DFT results

Within DFT-PBEsol, a radium-on-rubidium substitution (8-fold site) in GeHgRb₂Se₄ (I4̄) (on 1 of 8 sublattice sites) is found to have an energy of substitution of -0.9 eV.

A zinc-on-germanium substitution in Ge₂Mg₆Sr (P4/mmm) (on 1 of 8 sublattice sites) was studied in PET-OMAD-S (machine-learned potential), where its energy of substitution equals 0.7 eV.